Computed values

Formula	Space group	System	Functional	Remark	Isotropic ⁹¹Zr hyperfine coupling a [MHz]
tetragonal zirconium silicate (ZrSiO4)	I4_1/amd	oxygen divacancy, charge -3, spin 1/2, about C1 symmetry, nucleus: Zr with 6 O at 2.13 to 2.72 Å and 1 Zr at 3.09 Å, 3.09 Å from the atom with the most spin	DD-PBE0 on HSE06 geometries	hardly checked against measurements for such a metal; much of the isotropic part may be the PAW potential's error; the isotropic part is numerically unsure by about 3 MHz; the orbital term is left out, and may be large; the isotropic part lacks core polarization	-32.3
monoclinic zirconia	P2_1/c	defect pair of C substituting for O and Si substituting for Zr, charge -1, spin 1/2, on the O site with 4 Zr at a mean 2.21 Å, about C1 symmetry, nucleus: Zr with 6 O at 2.07 to 2.31 Å and 1 C at 2.57 Å, 2.57 Å from the atom with the most spin	r2SCAN on HSE06 geometries	this charge is never the stable one; the isotropic part is numerically unsure by about 3 MHz; the isotropic part lacks core polarization; in a test radical the isotropic part was over 25% off the all-electron value	-8.40